First-principles data

Ta<sub>2</sub>NbC<sub>3</sub> in #143
functional: SevenNet-l3i5 (machine-learned potential)
lowest optical phonon at the zone centre (negative if imaginary): 94.91 cm⁻¹

IrCoNiSi<sub>6</sub> in #156
functional: MACE-MPA-0 (machine-learned potential)
lowest optical phonon at the zone centre (negative if imaginary): 64.65 cm⁻¹

IrCuSbAs in P3m1
functional: PET-OMat-S (machine-learned potential)
lowest optical phonon at the zone centre (negative if imaginary): 70.73 cm⁻¹

Co<sub>4</sub>ZnGe<sub>3</sub> in #146
functional: MACE-MPA-0 (machine-learned potential)
lowest optical phonon at the zone centre (negative if imaginary): 114.7 cm⁻¹

Ca3Ga2O5Cl2 in I4/mmm
functional: PBE+D3(BJ)
lowest optical phonon at the zone centre (negative if imaginary): -64.94 cm⁻¹

Pt<sub>2</sub>CuAl in #123, +3.6% strain along the [001] axis, no transverse cell relaxation
functional: EAM (force field)
remark: doubtful: it relaxed to a cell whose proportions differ from the given one's by over 8%
lowest optical phonon at the zone centre (negative if imaginary): 85.67 cm⁻¹

Nb<sub>12</sub>Pt<sub>2</sub>AgAl in #10
functional: MACE-MPA-0 (machine-learned potential)
lowest optical phonon at the zone centre (negative if imaginary): 63.08 cm⁻¹

TaWSe<sub>8</sub> in #89
functional: DFT-PBE
lowest optical phonon at the zone centre (negative if imaginary): -88.27 cm⁻¹

antifluorite Na2Se in Fm-3m, +1% biaxial strain in the (110) plane
functional: DFT-PBEsol
lowest optical phonon at the zone centre (negative if imaginary): 152.9 cm⁻¹
mean electronic relative permittivity: 3.973
long-wavelength refractive index (mean over directions): 1.993

LiAuSe in #194
functional: PBE+D3(BJ)
remark: doubtful: it relaxed to a cell whose proportions differ from the given one's by over 8%
lowest optical phonon at the zone centre (negative if imaginary): -77.41 cm⁻¹

In<sub>2</sub>AlSbAs<sub>2</sub> in #44
functional: WC
lowest optical phonon at the zone centre (negative if imaginary): 51.26 cm⁻¹

Mg2CdZn2Se5 in Imm2
functional: DFT-PBEsol
lowest optical phonon at the zone centre (negative if imaginary): 38.52 cm⁻¹
mean electronic relative permittivity: 6.245
long-wavelength refractive index (mean over directions): 2.499